Simulation summary

ordered Mg₀.₅Zn₀.₅O [R3̄m], biaxial ε∥ = +0.8%, (0001) plane | MACE-MPA-0 (machine-learned potential) | energy relative to the unstrained cell 1.311 meV/atom | mean in-plane stress, positive in tension 2.616 GPa
anatase titanium dioxide [I4₁/amd], 4 GPa | DFT-PBEsol | lattice constant a 3.762 Å | lattice constant c 9.412 Å | density 3.982 g/cm³ | mean distance to the nearest neighbour 1.919 Å | shortest distance from Ti to its first shell of neighbours 1.919 Å | longest distance from Ti to its first shell of neighbours 1.972 Å [experimental value: TiO2 (anatase, I41/amd) at ambient pressure: a = 3.784, c = 9.514 Å, density 3.9 g/cm³ (specific gravity)]
MoC (molybdenum monocarbide) [P6₃/mmc] | DFT (LDA) | density of states within about 0.2 eV of the Fermi level 0.386 states/eV per atom | mean Fermi velocity 3.719 10⁵ m/s
Pb₂NiWO₆ (lead nickel tungstate) [Fm3̄m], uniaxial strain ∥ [001]: +2% | LAK | net magnetic moment 0.20 μB per atom
cubic rhenium trioxide, uniaxial strain ∥ [001]: +1% | DFT-PBEsol | lowest optical phonon at the zone centre (negative if imaginary) 344.6 cm⁻¹
L12 Fe₃Ni [Pm3̄m] | DFT-PBE | net magnetic moment 2.07 μB per atom
tetragonal BaTiO3 [P4mm], +1.5% biaxial strain in the (100) plane | DFT-PBEsol | mean electron effective mass 0.62 electron masses [experimental value: unstrained BaTiO3 (P4mm): electron mass 6.5 m_e]
Hf₃Mn₈Al [R3m] | DFT-PBE | computed gap between filled and empty bands at the mesh's k-points, which can be wider than the band gap (0 if under 0.1 eV) 0.00 eV
Ba₃VRu₂O₉ [P6₃/mmc] | PBE+U | net magnetic moment 0.00 μB per atom
PbTiBr₆ [R3] | PBE0 | computed band gap 3.10 eV
In₆PAs₅ [P3m1] | PW91 | computed band gap 0.00 eV
WSiC₂ [P3m1] | DFT-PBEsol | lattice constant a 3.090 Å | lattice constant c 5.588 Å | density 8.480 g/cm³ | mean distance to the nearest neighbour 1.931 Å